the gas-phase dissociation GaMe2(OiPr) → GaMe(OiPr) + CH3 | PBE0-D3(BJ)//ωB97X-D3(BJ) (remark: not checked against measurements) | BDE at 0 K: 3.08 eV
the gas-phase dissociation CHF2O → HCOF + F, parent molecule: difluoromethoxy radical | r2SCAN-D4//ωB97X-D3(BJ) (remark: not checked against measurements) | BDE at 0 K: 1.32 eV
H atom loss from gaseous MoHF4 to form MoF4 | PBE0-D3(BJ)//ωB97X-D3(BJ) (remark: not checked against measurements) | BDE at 0 K: 1.66 eV
loss of H2O from GeF4(OH2) to give GeF4 in the gas phase | B2GP-PLYP-D3(BJ)//ωB97X-D3(BJ) (remark: not checked against measurements) | BDE at 0 K: 0.26 eV
gas-phase dissociation SnH2Et2 → SnHEt2 + H | PBE0-D3(BJ)//ωB97X-D3(BJ) (remark: not checked against measurements) | BDE at 0 K: 3.09 eV
loss of NO from Ir(CO)2(NO) to give Ir(CO)2 in the gas phase | CCSD(T)//ωB97X-D3(BJ) (remark: not checked against measurements; some of this molecule's thresholds have a large triples correction) | BDE at 0 K: 2.10 eV
Cl atom loss from gaseous Al(GeH3)Cl2 to form Al(GeH3)Cl | CCSD(T)//ωB97X-D3(BJ) (remark: not checked against measurements) | BDE at 0 K: 5.00 eV
Cl atom loss from gaseous C2F3Cl to form C2F3, parent molecule: chlorotrifluoroethylene | B2GP-PLYP-D3(BJ)//ωB97X-D3(BJ) (remark: not checked against measurements) | BDE at 0 K: 4.10 eV
gas-phase dissociation In(allyl)Me → InMe + allyl | r2SCAN-D4//ωB97X-D3(BJ) (remark: not checked against measurements) | BDE at 0 K: 0.51 eV
I atom loss from gaseous SnOI2 to form SnOI | ωB97M-V//ωB97X-D3(BJ) (remark: not checked against measurements) | BDE at 0 K: 1.63 eV
gas-phase dissociation Ni(CO)2(NMe3) → Ni(CO)(NMe3) + CO | ωB97M-V//ωB97X-D3(BJ) (remark: not checked against measurements) | BDE at 0 K: 1.06 eV
gas-phase dissociation Te(OH)(OEt) → Te(OH) + OEt | B2GP-PLYP-D3(BJ)//ωB97X-D3(BJ) (remark: not checked against measurements; a structure keeps a stray imaginary mode) | BDE at 0 K: 2.38 eV
gas-phase dissociation MgEtCl → MgEt + Cl | B2GP-PLYP-D3(BJ)//ωB97X-D3(BJ) (remark: not checked against measurements) | BDE at 0 K: 4.81 eV
gas-phase dissociation ZrCpBr3 → ZrBr3 + Cp | B2GP-PLYP-D3(BJ)//ωB97X-D3(BJ) (remark: not checked against measurements) | BDE at 0 K: 4.49 eV
gas-phase dissociation MoCp(NH2) → MoCp + NH2 | ωB97M-V//ωB97X-D3(BJ) (remark: not checked against measurements) | BDE at 0 K: 4.25 eV
gas-phase dissociation Zr(NMe2)(OH)3 → Zr(OH)3 + NMe2 | B2GP-PLYP-D3(BJ)//ωB97X-D3(BJ) (remark: not checked against measurements) | BDE at 0 K: 3.74 eV
gas-phase dissociation Al(iPr)Cl2 → Al(iPr)Cl + Cl | ωB97M-V//ωB97X-D3(BJ) (remark: not checked against measurements) | BDE at 0 K: 5.13 eV
H atom loss from gaseous PH2Br to form PHBr | r2SCAN-D4//ωB97X-D3(BJ) (remark: not checked against measurements) | BDE at 0 K: 3.11 eV
homolytic cleavage of the Y–H bond in gaseous YH | PBE0-D3(BJ)//ωB97X-D3(BJ) (remark: not checked against measurements; an atom's spin-orbit lowering may be too small) | BDE at 0 K: 2.63 eV
the gas-phase dissociation MoO2(NEtMe) → MoO2 + NEtMe | PBE0-D3(BJ)//ωB97X-D3(BJ) (remark: not checked against measurements) | BDE at 0 K: 3.80 eV
gas-phase dissociation C5Me5H → C10H15 (SMILES [CH2]C1=C(C)C(C)C(C)=C1C) + H, parent molecule: pentamethylcyclopentadiene | r2SCAN-D4//ωB97X-D3(BJ) (remark: not checked against measurements) | BDE at 0 K: 3.34 eV
gas-phase dissociation MoMeCl3 → MoMeCl2 + Cl | B2GP-PLYP-D3(BJ)//ωB97X-D3(BJ) (remark: not checked against measurements) | BDE at 0 K: 3.84 eV
the gas-phase dissociation MoCl4(OiPr) → MoCl4 + OiPr | ωB97M-V//ωB97X-D3(BJ) (remark: not checked against measurements) | BDE at 0 K: 2.33 eV
gas-phase dissociation Y(OMe) → Y + OCH3 | PBE0-D3(BJ)//ωB97X-D3(BJ) (remark: not checked against measurements; an atom's spin-orbit lowering may be too small) | BDE at 0 K: 4.93 eV